Computed values

compound  case  theory  C 2p character of the orbital vacated on vertical ionization [%]  Ti 3d character of the orbital vacated on vertical ionization [%]  H 1s character of the orbital vacated on vertical ionization [%]  r.m.s. radius of the orbital that loses an electron on vertical ionisation [Å]
gaseous Ti(CH2tBu)Cl3  name: trichloro(neopentyl)titanium  ωB97M-V//ωB97X-D3(BJ)  61  23  6  1.8